According to DFT (r2SCAN), LaScZn2 (Fm-3m) has a mean Fermi velocity of 2.869 10⁵ m/s, a Drude plasma energy (mean over directions) of 3.750 eV and a resistivity times mean free path, ρλ (mean over directions) of 11.93 10⁻¹⁶ Ω m².

At the DFT-PBEsol level, ScZrInGa (P4mm) (remark: doubtful) shows a mean Fermi velocity of 2.535 10⁵ m/s.